KGaO2 [P6_3/mmc] | r2SCAN+D3(BJ)-ATM | effective mass of electrons 0.34 m_0
Ba2ZrPtO6 [Fm-3m] | r2SCAN-L (remark: doubtful) | effective mass of electrons 0.43 m_0
RbHgF [P4/nmm] | GGA-PBEsol | effective mass of electrons 0.17 m_0
Ba2CuO2F [R-3m] | GGA-PBEsol (remark: doubtful) | effective mass of electrons 1.25 m_0
KSeO2H [P2_1/m] | MGGAC (remark: doubtful) | effective mass of electrons 0.91 m_0
InAlBP3 [Pmn2_1] | GGA-PBEsol | effective mass of electrons 0.36 m_0
Sc2GaAl2N5 [R3m] | EV93 | effective mass of electrons 0.46 m_0
Ca4Te3O [Pm-3m] | GGA-PBEsol | effective mass of electrons 0.33 m_0
Cs4BeAs2 [R-3m] | BEEF-vdW | effective mass of electrons 0.30 m_0
Sn4S6TeSe [P3m1] | r2SCAN+D3(BJ) | effective mass of electrons 0.42 m_0
SiGeC3 [Cm] | HSE12 | effective mass of electrons 0.56 m_0
Sc2LaBiO6 [Cc] | GGA-PBEsol | effective mass of electrons 0.68 m_0
Ag4Al4S5O3 [P1] | r²SCAN | effective mass of electrons 0.29 m_0
Cd5MgSTe5 [P3m1] | TM | effective mass of electrons 0.13 m_0
ZnIn2ZrN4 [I-4] | GGA-PBEsol | effective mass of electrons 0.40 m_0
Mg2Cd2BeSe5 [Imm2] | HSE | effective mass of electrons 0.18 m_0
Nb2O2IBr3 [P1] | GGA-PBEsol | effective mass of electrons 0.91 m_0
MgZn5Se6 [Pmm2] | N12 | effective mass of electrons 0.12 m_0
Mo2O2BrCl7 [P1] | r2SCAN+D3(BJ) | effective mass of electrons 1.82 m_0
Sc5InN6 [Pmmm] | r²SCAN (remark: doubtful) | effective mass of electrons 0.31 m_0
KRbNa2ZrTe4 [P2] | GGA-PBEsol | effective mass of electrons 1.11 m_0
FrLiHgTeSe [C222_1] | r²SCAN | effective mass of electrons 0.15 m_0
Al5AsSb4 [I-4m2] | r²SCAN | effective mass of electrons 0.23 m_0
ScAl2B2N5 [Imm2] | SCAN | effective mass of electrons 0.45 m_0